{"formula": "non-crystalline In–Ga–Zn oxide with [In]:[Ga]:[Zn] = 3:2:1", "case": "O atom (of those within 4 Å) whose 1s level changes most at an O vacancy holding one H (charge -1; with two electrons trapped on metals)", "xc": "r²SCAN", "remark": "such values missed their lab check; a learned potential made the glass; most sites may ionize in a larger cell; some sites include a lasting rearrangement of the glass; most sites are probably less stable than at charge +1", "average of abs(C_Q) for oxygen-17 over the 4 sites where it is bound to 3 In [MHz]": 5.01, "3-site mean of the magnitude of C_Q = eQV_zz/h for O-17 bound to 3 In and 1 Zn [MHz]": 2.86, "mean absolute value of C_Q(O-17) over the 5 sites bonded to 1 In, 1 Ga plus 1 Zn [MHz]": 4.72}